Formula, Symmetry, System, Theory, Remark, Result
"hydroxylated monoclinic ZrO2(-111), with 4.5 bridging OH per nm²", -, "O atom (in C6H18N3O3Zr; bonded to 2 O) of the adsorbed product of the step O-Zr(NMe2)3* + O3 → O-Zr(NMe2)2(NMeCH2-OOOH)* (earlier: Zr(NMe2)4 binds at O-H and loses NMe2 as HNMe2), coverage 0.75 per nm²", r²SCAN ΔSCF on r²SCAN+rVV10 geometries, "not checked against measurements; the product may have lower forms; less sure, as electrons probably drifted into a level that the hole pulls down", core-level O 1s binding-energy shift (relative to O bonded to 2 O in gaseous O3) -7.67 eV; final-state (screening) part of the O 1s shift (relative to O bonded to 2 O in gaseous O3) -3.14 eV
monolayer MoS₂ with 8.6 H per nm² adsorbed, -, "removal of one surface atom as H2S(g), 1.40 nm² cell", RPBE//r²SCAN+rVV10, "not checked against measurements; a rebuilt layer, which a real surface needn't reach; an upper bound", "lowest-energy removal cost among the sites examined, any ligands taken off the surface -1.20 eV"
dissociation of FeBr(CO)₂⁺ into FeBr(CO) and CO⁺ in the gas phase, -, -, ωB97M-V//ωB97X-D3(BJ), not checked against measurements, dissociation energy (T = 0 K) 7.25 eV
tetragonal RhLi₄H₄, I4/m, r2SCAN structure, LAK + Boltzmann transport with a constant mean free path, the same calculation in r2SCAN missed its lab check; a component's sign depends on the scattering that is assumed, "low-field Hall coefficient R_0 for H ∥ a at T = 295 K -0.527 ×10⁻¹⁰ m³/C; R_H (ordinary, B → 0, B ∥ c, T = 295 K, negative if electron-like) -9.76 ×10⁻¹⁰ m³/C; directionally averaged low-field Hall coefficient R_0 at T = 295 K -3.60 ×10⁻¹⁰ m³/C"
bare ruthenium(0001), -, "reaction Hf(NEtMe)4 → Hf(NEtMe)3* + NEtMe* (Hf(NEtMe)4 = tetrakis(ethylmethylamido)hafnium) at a full inhibitor layer of butanethiol (bound by BuSH → C4H9S* + ½ H2; 5.7 per nm²), 1.57 nm² cell, gas at 10 Pa", transition-state theory on r²SCAN+rVV10, "not checked against measurements; a surface atom is drawn up, over an unknown barrier; from a constrained structure, not a true saddle; the final products' energy is unknown; the top may be a constrained point on the way into the layer; with estimated vibrations", "log₁₀ of the net reaction rate per surface site (s⁻¹) at 150 °C, side reactions ignored -91.2; log₁₀ of the net reaction rate per surface site (s⁻¹) at 250 °C, side reactions ignored -75.1; log₁₀ of the net reaction rate per surface site (s⁻¹) at 350 °C, side reactions ignored -64.2"
the gas-phase dissociation SnH2(OH)2⁺ → SnH2(OH)⁺ + OH, -, -, ωB97M-V//ωB97X-D3(BJ), not checked against measurements, dissociation energy (T = 0 K) 1.24 eV
amorphous SiOCN containing 11 atomic percent hydrogen (modeled as Si₄₀O₄₀N₁₈C₁₀H₁₄), -, "reaction Si-C + HF → Si-F + H-C of one molecule with one Si-C bond, at one 1.98 Å bond picked for a low transition state, with the attacked Si bonded to 2 O, 1 N and 1 C, and the leaving C to 2 H and 2 Si at angles of 97°, 109° and 140° to the bond, at the transition state", r²SCAN+rVV10, the glass is a bond-switching model, imaginary-mode wavenumber with the rest of the host held rigid 627 1/cm; separation between the Si under attack and the departing C 2.29 Å; interatomic distance from the attacked Si center to the F of the reacting molecule 2.02 Å; distance between the F of the molecule and the transferred H 1.07 Å; leaving C–transferred H separation 1.58 Å
H₃PO₄ + Ga(OH)₂(NH₂)(H₂O) → NH₃ + P(O)(OH)₂(OGa(OH)₂(H₂O)) in aqueous solution, -, "undissociated molecules at 1 mol/L in pure water, no explicit solvent", ωB97M-V/SMD//B3LYP-D4, checked against only a few measurements, change in Gibbs energy on reaction at 25 °C 3.7 kJ/mol; ΔE_rxn (electronic) -7.2 kJ/mol